ordered YAs₀.₂₅Sb₀.₇₅ [#65] by PET-MAD-S 1.6 (machine-learned potential) -> VRH shear modulus G 39.34 GPa, VRH Young's modulus 97.57 GPa, νH 0.240, polycrystalline P-wave velocity 4.453 km/s, isotropic aggregate VS 2.605 km/s, Debye temperature from elastic wave velocities 281.6 K
Y₂Pt₃PdZn₂ [#156] by PET-OMAD-S (machine-learned potential) -> VRH shear modulus G 42.76 GPa, VRH Young's modulus 115.1 GPa, C11 189.5 GPa, C12 108.2 GPa, C13 85.31 GPa, C33 184.8 GPa
MgAs₂ [#98] by r²SCAN -> VRH shear modulus G 20.56 GPa, VRH Young's modulus 53.21 GPa, C11 52.58 GPa, C12 39.35 GPa, C13 29.50 GPa, C33 90.57 GPa
BeOsGe [#107] by GGA-PBEsol -> VRH shear modulus G 169.8 GPa, VRH Young's modulus 409.4 GPa, C11 427.1 GPa, C12 129.9 GPa, C13 125.5 GPa
CaMg₃Si₂ [#224] by PET-OMAD-S (machine-learned potential) -> VRH shear modulus G 31.87 GPa, VRH Young's modulus 77.69 GPa, Γ-point frequency of the computational cell's topmost phonon branch 329.4 1/cm, ΔE_mix vs. Fm3̄m Mg₂Si and Fm3̄m Ca₂Si 51.34 meV/atom, νH 0.219, polycrystalline P-wave velocity 6.656 km/s
CdGa2GeO6 [P-3m1] by rVV10 -> VRH shear modulus G 37.93 GPa, VRH Young's modulus 99.34 GPa, C11 200.9 GPa, C12 103.5 GPa, C13 51.99 GPa, C33 80.30 GPa
HfPdCu₄ [#216] by MACE-MPA-0 (machine-learned potential) -> VRH shear modulus G 66.15 GPa, VRH Young's modulus 174.0 GPa, C11 241.5 GPa, C12 115.1 GPa, C44 68.19 GPa, νH 0.316
NbZnPt₂ [#123] by PET-OMat-S (machine-learned potential) -> VRH shear modulus G 44.58 GPa, VRH Young's modulus 125.1 GPa, C11 256.4 GPa, C12 215.8 GPa, C13 160.7 GPa, C33 345.1 GPa
CaPt₃Al₂ [#191] by MACE-MPA-0 (machine-learned potential) -> VRH shear modulus G 62.47 GPa, VRH Young's modulus 160.5 GPa, C11 201.5 GPa, C12 68.22 GPa, C13 86.00 GPa, C33 244.7 GPa
Ti₃Mo [#129] by EAM (force field) (remark: doubtful: the cell is unstable against strain in DFT) -> VRH shear modulus G 55.75 GPa, VRH Young's modulus 147.4 GPa, C11 190.4 GPa, C12 116.8 GPa, C13 121.3 GPa, C33 153.9 GPa
YLi4Ag [F-43m] by HSE -> VRH shear modulus G 5.40 GPa, VRH Young's modulus 15.24 GPa, C11 36.34 GPa, C12 24.57 GPa, C44 5.10 GPa, νH 0.411
SrAlGaSe4 [Ama2] by GGA-PBEsol -> VRH shear modulus G 20.66 GPa, VRH Young's modulus 51.45 GPa, νH 0.245, polycrystalline P-wave velocity 3.666 km/s, isotropic aggregate VS 2.129 km/s